Calculated properties

Within DFT (PBEsol), Pd3CuSn2 in P4/mmm, no. 123 is found to have a bulk elastic modulus of 142 GPa.
Within hybrid DFT (HSE06), SrMgBiH in P4/nmm, no. 129 is found to have a bulk elastic modulus of 35 GPa.
Within DFT (PBEsol), Ti7MnGe4 in C2/m, no. 12 is found to have a bulk elastic modulus of 148 GPa.
TiNb2CN2 in Amm2, no. 38 was studied in PET-OMat-S (machine-learned potential), where its bulk elastic modulus equals 265 GPa.
Cs2Au2ZrS3Se in P1 was studied in DFT (PBEsol), where its bulk elastic modulus equals 31 GPa.
Within PET-OMat-S (machine-learned potential), Ti2VC3 in Immm, no. 71 is found to have a bulk elastic modulus of 265 GPa.
Within DFT (PBEsol), MgCd2S2Te in P3m1 is found to have a bulk elastic modulus of 51 GPa.
Within MACE-MPA-0 (machine-learned potential), Ba2TlIO6 in R-3, no. 148 is found to have a bulk elastic modulus of 71 GPa.
ScBiO4 in Cmmm was studied in DFT (PBEsol), where its bulk elastic modulus equals 159 GPa.
AlIn2B2As5 in Cm, no. 8 was studied in PET-MAD-S 1.6 (machine-learned potential), where its bulk elastic modulus equals 78 GPa.
As2ZrO5 in Cmc2_1, no. 36 was studied in SevenNet-0 (machine-learned potential), where its bulk elastic modulus equals 27 GPa.
PbCd3SeS3 in Cm, no. 8 was studied in DFT (PBEsol), where its bulk elastic modulus equals 35 GPa.
Within PET-OMat-S (machine-learned potential), TaNbW6 in Cmmm, no. 65 is found to have a bulk elastic modulus of 265 GPa.
YAgS2 in P3m1, no. 156 was studied in PET-OMAD-S (machine-learned potential), where its bulk elastic modulus equals 69 GPa.
Ta10CoIr in C2/m, no. 12 was studied in PET-OMat-S (machine-learned potential), where its bulk elastic modulus equals 206 GPa.
Within CAM-B3LYP, Mg2LaTaO6 in R-3, no. 148 is found to have a bulk elastic modulus of 165 GPa.
Within Hartree-Fock, Ga2Se2S in Cm, no. 8 is found to have a bulk elastic modulus of 20 GPa.
Within rVV10, Si2Se3 in R-3m, no. 166 is found to have a bulk elastic modulus of 41 GPa.
Within rVV10, VBrCl in P3m1, no. 156 (remark: not the ground state) is found to have a bulk elastic modulus of 28 GPa.
Sr2CaWO6 in C2/m was studied in DFT (PBEsol), where its bulk elastic modulus equals 124 GPa.
Within DFT (PBEsol), ZnCd2Ge3As6 in C2, no. 5 is found to have a bulk elastic modulus of 62 GPa.
Within DFT (PBEsol), Li2PbGeS3Se in Cm is found to have a bulk elastic modulus of 42 GPa.
Within hybrid DFT (HSE06), HfNbCu in P4/nmm, no. 129 is found to have a bulk elastic modulus of 138 GPa.
Within EAM (force field), ZrFe5 in F-43m, no. 216 is found to have a bulk elastic modulus of 204 GPa.
SrCaPb2TeSeS2 in Pm, no. 6 was studied in PET-OMat-S (machine-learned potential), where its bulk elastic modulus equals 39 GPa.
Within PET-OMat-S+D3(BJ) (machine-learned potential), Bi2VSbO8 in I-4 is found to have a bulk elastic modulus of 130 GPa.
SnGe4C in I-4m2, no. 119 was studied in hybrid DFT (HSE06) (remark: doubtful: the cell is unstable against strain in DFT), where its bulk elastic modulus equals 82 GPa.
HfNb3CN2 in Imm2 was studied in DFT (PBEsol), where its bulk elastic modulus equals 268 GPa.
Within hybrid DFT (HSE06), Ca4Ir2InGaN2 in I4/mmm, no. 139 is found to have a bulk elastic modulus of 82 GPa.
Within MACE-MPA-0 (machine-learned potential), Zr2Nb2CB3 in Cmmm, no. 65 is found to have a bulk elastic modulus of 238 GPa.
Within SevenNet-0 (machine-learned potential), Ga2Al2B3P7 in Imm2 is found to have a bulk elastic modulus of 97 GPa.
Within DFT (PBEsol), PtPbF6 in R-3, no. 148 is found to have a bulk elastic modulus of 12 GPa.